With PBEsol on r²SCAN geometries, we obtain for the Fe interstitial in hafnium monocarbide (Fm3̄m) (remark: not checked against measurements) a heat of solution of Fe from bulk iron of 6.12 eV.
With PBEsol on r²SCAN geometries, we obtain for Ru on Mo's site in Mo3Al (Pm-3n) (rich limits set by the pure elements or spontaneous vacancies, ignoring other compounds) (remark: not checked against measurements) a dissolution energy of Ru from bulk Ru (Mo-rich) of 0.19 eV and a dissolution energy of Ru from bulk Ru (Al-rich) of -0.13 eV.
With DFT (r2SCAN), we obtain for a substitutional Pt impurity at the Ta site in tantalum nitride Ta₄N₅ (I4/m) (Δμi ≤ 0 and vacancy E_f ≥ 0 as the only bounds on the rich limits, no limits from other compounds) (remark: not checked against measurements) a dissolution energy of Pt from bulk Pt (Ta-rich) of 5.17 eV and a dissolution energy of Pt from bulk Pt (N-rich) of 3.22 eV.
With DFT (r2SCAN), we obtain for interstitial Cl in TiC (Fm-3m) (most stable site, Cl takes a site of C and pushes that atom out, Cl next to 6 Ti and 4 C, host C displaced off the lattice sites, Cl taken from Cl2 gas) (remark: not checked against measurements; the lowest interstitial has a host atom off its site, which may take a high barrier to reach) a solution energy E_sol excluding zero-point energy of 3.69 eV and a zero-point-corrected energy of solution ΔE_sol of 3.74 eV.
Calculations on the Fe interstitial in zirconium monocarbide (Fm3̄m) with DFT (r2SCAN) (remark: not checked against measurements) yield a heat of solution of Fe from bulk iron of 5.45 eV.
With RPBE on r²SCAN geometries, we obtain for interstitial Ge in NbN (P-6m2) (remark: not checked against measurements; it pushes an atom of N off its site) a heat of solution of Ge from bulk germanium of 9.11 eV.
Calculations on the bound B–vacancy pair, with the vacancy on the Al site, in titanium aluminum nitride TiAlN₂ (I4₁/amd) (B coordinated by 3 N, one Ti_Al antisite, vacancy formation included, B from B₂H₆ releasing H₂, removed Al referenced to elemental Al) with PBEsol on rescaled r²SCAN geometries (remark: not checked against measurements) yield a solution energy E_sol excluding zero-point energy of 2.57 eV and a dissolution energy with r2SCAN zero-point correction of 2.28 eV.
With HSE06 on r²SCAN geometries, we obtain for amorphous Si₄O₅N₂ with one added Sn atom (charge state q = 0, lowest-energy site per supercell, averaged over supercells) (remark: not checked against measurements; a learned potential made the glass) a solution energy relative to a free Sn atom of -1.63 eV.
Calculations on a substitutional Sn impurity at the Ru site in Ru-Ti compound RuTi (Pm3̄m) with DFT (r2SCAN) (remark: not checked against measurements) yield a heat of solution of tin (references: bulk Sn and bulk Ru) of 2.11 eV.
Calculations on Be on Ag's site in Ag (Fm-3m) with PBEsol on r²SCAN geometries (remark: not checked against measurements) yield a heat of solution of Be from bulk beryllium of 0.69 eV.
With DFT (r2SCAN), we obtain for interstitial Mo in RhSi (Pnma) (remark: not checked against measurements; it pushes an atom of Rh off its site) a heat of solution of Mo from bulk molybdenum of 4.25 eV.
With optB86b-vdW on r²SCAN geometries, we obtain for a substitutional Mn impurity at the Si site in trinickel silicide (Pm3̄m) (Δμi ≤ 0 and vacancy E_f ≥ 0 as the only bounds on the rich limits, no limits from other compounds) (remark: not checked against measurements) a dissolution energy of Mn from bulk Mn (Ni-rich) of 0.03 eV and a dissolution energy of Mn from bulk Mn (Si-rich) of 1.83 eV.
Calculations on a substitutional Y impurity at the Ir site in iridium monosilicide (Pnma) (Δμi ≤ 0 and vacancy E_f ≥ 0 as the only bounds on the rich limits, no limits from other compounds) with DFT (r2SCAN) (remark: not checked against measurements) yield a dissolution energy of Y from bulk Y (Ir-rich) of 1.11 eV and a dissolution energy of Y from bulk Y (Si-rich) of -0.35 eV.
With PBEsol on r²SCAN geometries, we obtain for a substitutional W impurity at the Ti site in titanium monosilicide (Pnma) (Δμi ≤ 0 and vacancy E_f ≥ 0 as the only bounds on the rich limits, no limits from other compounds) (remark: not checked against measurements) a dissolution energy of W from bulk W (Ti-rich) of 1.45 eV and a dissolution energy of W from bulk W (Si-rich) of -0.26 eV.
With PBEsol on r²SCAN geometries, we obtain for an extra Zr atom in amorphous Si3N4 (charge +1, Fermi level at mid-gap, mean over cells' lowest sites) (remark: not checked against measurements; a learned potential made the glass; the guest binds to a flaw of the glass in some cells; an electronic state is unsure) an insertion energy relative to bulk Zr of 0.18 eV and a solution energy relative to a free Zr atom of -6.61 eV.
With DFT (r2SCAN), we obtain for a substitutional La impurity at the Ni site in nickel monoaluminide (Pm3̄m) (Δμi ≤ 0 and vacancy E_f ≥ 0 as the only bounds on the rich limits, no limits from other compounds) (remark: not checked against measurements; may not be converged with the cell's size) a dissolution energy of La from bulk La (Ni-rich) of 6.20 eV and a dissolution energy of La from bulk La (Al-rich) of 5.15 eV.
With PBEsol on r²SCAN geometries, we obtain for the Rh interstitial in molybdenum mononitride (Pnma) (remark: not checked against measurements; the perfect host can distort, which makes this less sure) a heat of solution of Rh from bulk rhodium of 7.18 eV.
With optB86b-vdW on r²SCAN geometries, we obtain for Be on Si's site in TiSi2 (Fddd) (rich limits set by the pure elements or spontaneous vacancies, ignoring other compounds) (remark: not checked against measurements) a dissolution energy of Be from bulk Be (Ti-rich) of 0.29 eV and a dissolution energy of Be from bulk Be (Si-rich) of 1.11 eV.
Calculations on Rh on C's site in Ta2C (P-3m1) with RPBE on r²SCAN geometries (remark: not checked against measurements) yield a defect formation energy of dissolved Rh, carbon chemical potential from diamond, Rh from its bulk of 6.08 eV.
With RPBE on r²SCAN geometries, we obtain for a substitutional Ni impurity at the Ta site in tantalum mononitride (P6̄2m) (lowest-energy inequivalent site) (remark: not checked against measurements; may not be converged with the cell's size) a heat of solution of nickel (references: bulk Ni and bulk Ta) of 3.10 eV.
With DFT (r2SCAN), we obtain for substitutional Pd in zirconium (P6₃/mmc) (remark: not checked against measurements) a heat of solution of Pd from bulk palladium of -0.51 eV.
With PBEsol on r²SCAN geometries, we obtain for amorphous W₆₄B₂₀N₁₆ with one added W atom (atom relaxed after insertion at the largest voids, unweighted mean over sites) (remark: not checked against measurements; a learned potential made the glass) an insertion energy relative to bulk W of 0.47 eV.
Calculations on Mo on Ta's site in Ta2AlC (P63/mmc) with optB86b-vdW on r²SCAN geometries (remark: not checked against measurements) yield a heat of solution of molybdenum (references: bulk Mo and bulk Ta) of 0.77 eV.
With r²SCAN+rVV10 on r²SCAN geometries, we obtain for amorphous MgSiO₃ with one added Rh atom (charge state q = 0, lowest-energy site per supercell, averaged over supercells) (remark: not checked against measurements; a learned potential made the glass; the glass settled further in some cells) an insertion energy relative to bulk Rh of 3.10 eV and a solution energy relative to a free Rh atom of -2.69 eV.
Calculations on the bound Ar–vacancy pair, with the vacancy on the Al site, in titanium aluminide (P4/mmm) (4 Ti and 4 Al around Ar, counting the energy to form the vacancy, Ar dissolved from its own gas, removed Al placed in a pure Al reservoir) with PBEsol on rescaled r²SCAN geometries (remark: not checked against measurements; run without spin, though r2SCAN would give the crystal moments) yield a solution energy E_sol excluding zero-point energy of 6.27 eV and a dissolution energy with r2SCAN zero-point correction of 6.30 eV.
With DFT (r2SCAN), we obtain for La dissolved interstitially in a-SiCN:H with 21% H (+1 charge state, Fermi level at the middle of the gap, averaged over supercells using the most stable site in each) (remark: not checked against measurements; the glass is a bond-switching model; the guest binds to a flaw of the glass in some cells; the glass settled further in some cells) an insertion energy relative to bulk La of -3.96 eV and a solution energy relative to a free La atom of -7.89 eV.
Calculations on a substitutional Zr impurity at the Al site in platinum dialuminide (Fm3̄m) (Δμi ≤ 0 and vacancy E_f ≥ 0 as the only bounds on the rich limits, no limits from other compounds) with RPBE on r²SCAN geometries (remark: not checked against measurements) yield a dissolution energy of Zr from bulk Zr (Pt-rich) of -0.87 eV and a dissolution energy of Zr from bulk Zr (Al-rich) of 0.45 eV.
With r²SCAN+rVV10, we obtain for one HCl molecule in non-crystalline GeSe₂ (lowest-energy site in one cell, centered 1.82 Å from the nearest atom of the pristine glass, shortest contact H–Se 2.30 Å) (remark: not checked against measurements; a learned potential made the glass; counted from a lower form of the glass) an insertion energy (from the gas phase, negative when bound) of -0.42 eV and a zero-point correction to the dissolution energy of 0.04 eV.
Calculations on an extra Y atom in amorphous TiN (relaxed from the largest voids, mean over sites) with DFT (r2SCAN) (remark: not checked against measurements; a learned potential made the glass; an estimate, as the glass settled further at some sites) yield an insertion energy relative to bulk Y of -0.29 eV.
Calculations on Cd on Si's site in Ti5Si3 (P63/mcm) (rich limits set by the pure elements or spontaneous vacancies, ignoring other compounds) with optB86b-vdW on r²SCAN geometries (remark: not checked against measurements) yield a dissolution energy of Cd from bulk Cd (Ti-rich) of 0.81 eV and a dissolution energy of Cd from bulk Cd (Si-rich) of 2.88 eV.
With optB86b-vdW on r²SCAN geometries, we obtain for a substitutional Ca impurity at the vanadium site in vanadium aluminum carbide (P6₃/mmc) (remark: not checked against measurements) a heat of solution of calcium (references: bulk Ca and bulk V) of 3.24 eV.
With DFT (r2SCAN), we obtain for the O interstitial in molybdenum disilicide (I4/mmm) (ground-state configuration, O adjacent to 2 Si and 2 Mo, for H₂O reacting to give dissolved O and free H₂) (remark: not checked against measurements) a solution energy E_sol excluding zero-point energy of 3.66 eV and a zero-point-corrected energy of solution ΔE_sol of 3.46 eV.